{"formula": "Al3MoTi4", "sg": "Cm", "case": "(100)-plane biaxial strain: -2%", "xc": "PET-OMAD-S (machine-learned potential)", "strain-induced change in total energy [meV/atom]": 8.471, "mean in-plane stress σ_∥ (positive = tensile) [GPa]": -4.455}